a free-standing (100) film of 6 cation layers cut from antipolar orthorhombic (Pbca) Hf0.5Zr0.5O2, indexed on a 10.0 × 5.2 × 5.1 Å cell, Hf and Zr in alternate planes, with 1 × (O added as a peroxide) on each face per 27 Å² cell by r²SCAN+rVV10 (remark: not checked against measurements) -> surface relaxation of the metal-layer spacing d_1,2 compared with the bulk crystal (first layer outermost, mean of both surfaces) 10.4 %, surface relaxation of the metal-layer spacing d_2,3 compared with the bulk crystal (first layer outermost, mean of both surfaces) -0.3 %, surface relaxation of the metal-layer spacing d_3,4 compared with the bulk crystal (first layer outermost, mean of both surfaces) 0.6 %
the reaction Co(EtCp)2* → Co(EtCp)* + (EtCp)* on Si-terminated CoSi2(111) precovered with 5.4 Cl per nm², 1.49 nm² cell by rev-vdW-DF2 (remark: this method missed its lab check on clean surfaces' barriers; the saddle has no imaginary mode on a rigid slab; DFT didn't follow the whole path; the saddle is mainly another motion than the bond's breaking; the clean surface's value is doubtful) -> ETS(covered) − ETS(clean), both relative to the gas phase -0.44 eV
amorphous In-Zn-O with In:Zn = 1:3, Zn atom (bonded to 4 O; 2.44 Å from the defect) (the lower in coupling of 2 such) at an O vacancy holding two H (charge +2; as one H on metal and a hydroxyl; the missing O was bonded to 3 In and 1 Zn; nearest metals Zn at 1.7 Å, In at 2.0 Å, In at 2.6 Å, In at 3.0 Å and In at 3.6 Å) by r²SCAN (remark: such values missed their lab check; a learned potential made the glass) -> ⁶⁷Zn NMR quadrupolar coupling parameter C_Q 20.6 MHz, EFG asymmetry parameter η 0.85
gas-phase ligand exchange Mo(CH2CHCH2)Cp(CO)2 + AlI3 → MoCpI(CO)2 + Al(CH2CHCH2)I2 by transition-state theory with Eckart tunneling on r²SCAN-D4//ωB97X-D3(BJ) (remark: not checked against measurements) -> log10 rate constant (cm3 molecule-1 s-1, 100 °C, high-P limit) -24.8, log10 rate constant (cm3 molecule-1 s-1, 200 °C, high-P limit) -21.7, log10 rate constant (cm3 molecule-1 s-1, 300 °C, high-P limit) -20.6, log10 rate constant (cm3 molecule-1 s-1, 400 °C, high-P limit) -19.9
gas-phase oxygen transfer WCp2 + N2O → WOCp2 + N2 by ωB97X-D3(BJ) -> reaction entropy change ΔS at 298 K and a pressure of 1 bar -7.0 J/(mol K), zero-point vibrational energy contribution to the heat of reaction 0.4 kJ/mol
V2N (P-31m), vacancy-assisted Ca migration, at a V lattice site with a paired V vacancy, rich limits bounded by the pure elements or by spontaneously forming vacancies, no competing compounds included by optB86b-vdW on r²SCAN geometries (remark: the same calculation in r2SCAN missed its lab check; diffusion in real samples may be far faster) -> Ea for diffusion, equilibrium cv, V-rich 4.98 eV, Ea for diffusion, equilibrium cv, N-rich 3.34 eV
4H-SiC(0001), with one H on each top Si atom, after replacing 9.2 H per nm² by I, removal of one surface atom as SiI3(g), 0.98 nm² cell by r²SCAN+rVV10 (remark: not checked against measurements; a rebuilt layer, which a real surface needn't reach; an upper bound; on the hexagonally stacked one of this polytype's two terraces) -> minimum removal energy over the sites sampled, any ligands coming from the surface 0.75 eV
amorphous In-Ga-Zn-O (In:Ga:Zn = 2:2:1), O atom (of a hydroxyl; neighbours Ga at 1.86 Å (which has 4 O), In at 2.09 Å (6 O); H at 1.034 Å; 1.03 Å from the defect) at interstitial H (charge +1; as a hydroxyl; nearest metals Ga at 2.5 Å, Ga at 2.5 Å, In at 2.6 Å, Ga at 2.7 Å and In at 3.1 Å), 1 eV broadening applied, energy calibrant: measured ZnO peak by r²SCAN with half a core hole (remark: such values missed their lab check; a learned potential made the glass) -> E_onset (O K-edge, σ = 0.25 Mb) 533.44 eV, absorption-weighted mean photon energy ⟨E⟩ at the O K edge from 528 to 548 eV 540.44 eV, O K-edge XAS peak position (1st of 3 peaks) 538.1 eV, absorption peak position E_peak at the O K edge (peak 2 of 3) 540.9 eV, energy of the 3rd of 3 peaks in the O K-edge XAS spectrum 543.0 eV
a-HfO2 (6.7 OH/nm²), band of the bend of OH bonded to two Hf (the highest in wavenumber of 4 such; one mode per cell) at the reacting site before the step O-H* + HfCl4 → O-HfCl3* + HCl, supercell cross-section 1.2 nm² by rev-vdW-DF2 (remark: such values missed their lab check in r2SCAN+rVV10; one small patch, and a learned potential made the glass) -> harm. freq. 941 cm⁻¹
acid-hydrolytic rupture of the Si–N linkage of SiF3-NHSiH3 (a molecular model of silicon nitride) by H3O⁺ in aqueous media, no extra explicit H2O, [etchant] = 1 M, associative mechanism by B3LYP-D4/C-PCM (remark: this method missed its lab check; with so few waters the barrier may be far off; ωB97M-V's Si-N barriers are far below those from measured etch rates) -> Gibbs free energy increase at 25 °C between the two points that define the ωB97M-V barrier 92.1 kJ/mol
In on Ni's site in amorphous Ni55W45, mean over sites by PBEsol on r²SCAN geometries (remark: not checked against measurements; a learned potential made the glass) -> ΔE_sub, reference: bulk In, bulk Ni 1.35 eV
diffusion of the interstitial F along the (114)[1-10] symmetric tilt grain boundary in C11b MoSi2 by RPBE (remark: not checked against measurements; some host atoms leave their sites in the lowest form) -> migration energy along [1-10] 1.85 eV, migration energy along [22-1] 1.85 eV, migration barrier along the easiest direction, referenced to bulk 1.56 eV, migration barrier in the easiest direction minus the bulk's, plus the segregation energy -1.67 eV
gaseous MoCl3(thf)2, name: trichlorobis(tetrahydrofuran)molybdenum by ωB97M-V//ωB97X-D3(BJ) (remark: not checked against measurements) -> adiabatic ionization potential 6.39 eV
amorphous In-Ga-Zn-O (In:Ga:Zn = 4:1:1), O atom (neighbours Ga at 1.85 Å (which has 4 O), Zn at 1.92 Å (5 O), In at 2.17 Å (6 O)), quenched structure 6, no defects by r²SCAN (remark: not checked against measurements; a learned potential made the glass) -> O 1s BE shift (initial state only) vs. mean O BE of the defect-free film 0.25 eV
third intermediate in the aqueous cleavage of the Si-N bond of SiF3-N(CH3)SiH3 (a cluster model of SiCN) by acid hydrolysis with H3O⁺, 3 further explicit waters, etchant at 1 mol/L, associative path; at this point: adduct by B3LYP-D4/C-PCM -> distance between the central Si and the leaving N 1.954 Å, internuclear separation R(Si–O) of the new bond 1.663 Å, angle between the newly formed bond and the leaving-group bond 89 degrees
gaseous NbF4(NEtMe)⁺, doublet, cation of: (ethylmethylamido)tetrafluoroniobium by ωB97X-D3(BJ) (remark: the ion is at best metastable) -> ZPE correction 3.239 eV